Simulation summary

Ni3Sn4(100) [C2/m]/InGaO3(10-12) [P6_3/mmc] / r2SCAN+rVV10 with HSE06 band edges (remark: this method failed a lab check: a barrier's change between two metals on one substrate) / electron injection barrier 0.0577 eV / hole injection barrier 3.24 eV
Li3P(10-11) [P6_3/mmc] with a NdMg2(110) [Fd-3m] overlayer / r2SCAN+rVV10 / shortest film–substrate distance 2.72 Å / interface dipole (ID) 0.849 eV
WSi2N4 monolayer in contact with Rh(111) / r2SCAN+rVV10 / unrelaxed separation energy per unit area 0.541 J/m2 / out-of-plane spacing between the 2D layer and the electrode 3.07 Å / work function Φ of the contact 5.27 eV / vacuum level shift on adding the 2D layer -1.04 eV
Fm-3m Au(110) on Fm-3m Cs2PtCl6(110) / r2SCAN+rVV10 (remark: this method failed a lab check: work of separation) / work of separation (WoS) 0.411 J/m2
Cd(0001) on HfO2(001) (tetragonal zirconia structure) / r2SCAN+rVV10 / vertical distance across the interface 2.68 Å
Cu/CdSe(0001) Schottky junction / r²SCAN / interface energy per unit area 0.967 J/m2
LiO(10-12) [P6_3/mmc] with a TaN(100) [Fm-3m] overlayer / r2SCAN+rVV10 / shortest film–substrate distance 1.78 Å / interface dipole (ID) -1.50 eV
AlN(11-20) [P6_3mc] deposited on Cs2O(0001) [R-3m] / r2SCAN+rVV10 with HSE06 band edges / valence band discontinuity ΔE_v (positive if higher in AlN) -3.61 eV / conduction band discontinuity ΔE_c (positive if higher in AlN) -0.230 eV
Gd2Ti2O7(110) [Fd-3m] deposited on CuBSe2(110) [I-42d] / r2SCAN+rVV10 with HSE06 band edges (remark: 4f levels left out) / valence band discontinuity ΔE_v (positive if higher in Gd2Ti2O7) -3.25 eV / conduction band discontinuity ΔE_c (positive if higher in Gd2Ti2O7) -1.10 eV
MoTe2 monolayer in contact with TiN(110) / r2SCAN+rVV10 / unrelaxed separation energy per unit area 1.15 J/m2 / out-of-plane spacing between the 2D layer and the electrode 2.63 Å / work function Φ of the contact 3.07 eV / vacuum level shift on adding the 2D layer 0.958 eV
NaAlF4(010) [Cmcm] deposited on Y3TaO7(100) [C222_1] / r2SCAN+rVV10 with HSE06 band edges / valence band discontinuity ΔE_v (positive if higher in NaAlF4) -4.00 eV / conduction band discontinuity ΔE_c (positive if higher in NaAlF4) 0.226 eV
ZrSiS(001) [P4/nmm] with a Ti2AlN(0001) [P6_3/mmc] overlayer / r2SCAN+rVV10 / work of separation (WoS) 3.24 J/m2 / shortest film–substrate distance 2.41 Å / CPD 0.0265 eV